DFT (r2SCAN) gives a Ge vacancy near the interface of GeO2 on Ge(001) (7.9 Å into the Ge from interface 1, at a site bonded to 4 Ge) (remark: one site in one model; one charge is only metastable; not converged with the cell's size; the same calculation in HSE06 missed its lab check) a +1/0 trap level above the germanium valence band edge of -0.45 eV, a 0/-1 trap level above the germanium valence band edge of -0.13 eV and a -2/-3 trap level above the germanium valence band edge of 0.51 eV.

TASK predicts that a Ge dangling bond (backed by two Ge and one O) with Sb in place of the Ge near the interface of Al2O3 on Ge(001) (0.8 Å into the Ge from interface 1, the upper (001) face of Ge against Al2O3) (remark: one site in one model; the same calculation in HSE06 missed its lab check) has a 0/-1 trap level above the germanium valence band edge of 0.31 eV and a -1/-2 trap level above the germanium valence band edge of 0.63 eV.

DFT (r2SCAN) gives interstitial hydrogen near the interface between HfO2 and Ge(001) (0.5 Å into the Ge from interface 2, the lower (001) face of Ge against HfO2, bonded to 1 O at charge +1, bonded to 1 O at charge -1) (remark: one site in one model; one charge is only metastable; the H stays a proton, with its electrons on the stack's own atoms; its depth differs with its charge; the same calculation in HSE06 missed its lab check) a +1/-1 trap level above the germanium valence band edge of 0.56 eV and a 0/-1 trap level above the germanium valence band edge of -1.69 eV.

TASK predicts that a Ge vacancy near the interface of pseudomorphic Ge on Si(001) (3.6 Å into the Ge from interface 1, at a site bonded to 4 Ge) (remark: one site in one model; one charge is only metastable; the same calculation in HSE06 missed its lab check) has a 0/-1 trap level above the germanium valence band edge of -0.03 eV.